compound & system & functional & remark & mean length of the bonds involved in the stretch [Å] \\
\hline
a-SiO$_{2}$ (4.1 OH/nm²) & band of the antisymmetric C-H stretch of CH2 bonded to C and N (mixed with the symmetric C-H stretch of CH3 bonded to C; the higher in wavenumber of 2 such; one mode per cell) at the reacting site before the step (O)2Hf(NEtMe)2* + H2O → (O)2Hf(NEtMe)(OH)* + HNEtMe (earlier: Hf(NEtMe)4 binds at O-H and loses NEtMe as HNEtMe, then the grafted group loses NEtMe as HNEtMe to another O-H), 1.5 nm² cell & PBEsol & one small patch, and a learned potential made the glass & 1.110 \\